Computed values

Calculations on Fe at the Sn position (Fe_Sn) in cubic perovskite SnBaO3 (25% Fe) with HSE06 hybrid DFT (remark: doubtful) yield a theoretical largest gap near EF of 2.302 eV. When undoped SnBaO3 (perovskite, Pm-3m) is measured, the band gap is 3.1 eV. Calculations on neutral H in an interstitial position (H_i) in α-BiAsO4 (24-atom cell) with mBJ (remark: doubtful) yield a theoretical largest gap near EF of 2.108 eV.